## entrance-channel complex of the gas-phase IrCl(CO)3 + NH3 → IrH(NH2)Cl(CO)3 oxidative addition, singlet
PW6B95-D3(BJ)//ωB97X-D3(BJ) results
remark: not checked against measurements
H − H(separated reactants) at 298 K: -14.4 kJ mol⁻¹

## RuAl (ruthenium monoaluminide) [#221], freestanding 1.12 nm (111) film, 13 atomic layers, both faces Al-terminated, 300 K, current along [10-1], by projection on atomic spheres
DFT (r2SCAN) results
G_layer/G_total (ballistic, layer 7 from the top, Al): 0.3 %

## diamond cubic elemental silicon [#227], gallium-zinc pair (Ga_Si–Zn_Si), charge 0, spin 1/2, about Cs symmetry, nucleus: Si with 4 Si at 2.36 to 2.37 Å, 3.82 Å from the atom with the most spin, mean of 2 alike
DD-PBE0 on HSE06 geometries results
remark: probably depends on the cell's size; the isotropic part lacks core polarization
isotropic hyperfine constant a(²⁹Si): -4.42 MHz
b(²⁹Si) (A∥ = a + 2b): -2.62 MHz

## interstitial H near the interface of pseudomorphic Al0.25Ga0.75N on GaN(0001), 2.7 Å into the GaN from interface 1, the Ga face, (0001), of GaN against Al0.25Ga0.75N, bonded to 1 Ga + 1 N at charge +1, bonded to 3 Ga at charge -1
hybrid DFT (HSE06) results
remark: one site in one model; this method missed its lab check
(+1/-1) charge transition level above the VBM of GaN: 2.86 eV
EC − Et (+1/-1, GaN): 0.36 eV
(+1/-1) charge transition level above the VBM of Al0.25Ga0.75N: 3.09 eV
EC − Et (+1/-1, Al0.25Ga0.75N): 0.62 eV

## gas-phase reaction GaMe2Ph → GaMe2 + Ph
PBE0-D3(BJ) results
r(Ga-C), leaving ligand, reactant geometry: 1.955 angstrom
Σ(Wiberg-Mayer bond orders) to the leaving ligand: 0.85
relaxed force constant of the breaking bond: 240 N/m
QTAIM charge of the leaving ligand in the reactant: -0.46 e
electronic dissociation energy with fragments kept at their geometries in the reactant: 379 kJ mol⁻¹

## single gas-phase pair of neutral Se and Xe atoms, lowest electronic state found
scalar-relativistic r²SCAN results
HOMO level at 1.3 Å separation: -4.51 eV
HOMO level at 1.4 Å separation: -4.63 eV
HOMO level at 1.5 Å separation: -4.75 eV
HOMO level at 1.6 Å separation: -4.87 eV
HOMO level at 1.8 Å separation: -5.08 eV
HOMO level at 2 Å separation: -5.22 eV

## antimony-doped wurtzite AlN (25% of cation sites), stress-free, one quasi-random Al36Sb12N48 cell
r²SCAN+rVV10 results
volume per cation site: 23.65 Å^3
lattice constant ratio (c/a): 1.591
average internal parameter u: 0.3804

## [Ru(CH3N5)(OH)(H2O)4]²⁺ complex in water, octahedral, doublet, ligand bound by 1 ring N, protonated at ring N; ligand, in any protonation state: 5-aminotetrazolate
B3LYP-D4/C-PCM with no outer waters results
maximum harmonic vibrational wavenumber: 3804 cm-1

## N at the coincidence boundary between Ir (111) and Ti (0001), one solute atom per 1.02 nm², matched at 16:13 surface cells, rotated by 13.9°, Ti strained by 2.7% and 2.7%
DFT (r2SCAN) results
remark: not checked against measurements; an idealized interface, with no sites tried inside the Ti; the interface's composition is only metastable; a lower structure may exist; the conductor would break within itself first
interstitial-solute segregation energy to the Ir fracture surface from bulk iridium (negative for favorable segregation): -3.08 eV

## Zn at the Σ5 (310)/[001] symmetric tilt GB in body-centred cubic Mo, substituting on the most compressed Mo site, one solute atom per 0.78 nm²
DFT (r2SCAN) results
remark: this method missed its lab check
ΔE_seg (bulk Mo substitutional reference, negative = exothermic segregation): 0.07 eV

## alpha-quartz SiO2 [P3221], F migration by the interstitial mechanism, path: the lowest for long-range travel along one line, charge -1
DFT (r2SCAN) results
remark: a rival form or path lies close; it may have changed its form; not checked against measurements
hopping barrier for (001) biaxial strain of +2%: 0.364 eV

## gaseous IrO4⁻, triplet, anion of: iridium tetroxide
ωB97X-D3(BJ) results
centre-to-ligand Ir–O distance: 1.750 angstrom
minimum bond angle θ(O–Ir–O): 109 °
largest oxygen–iridium–oxygen bond angle: 110 °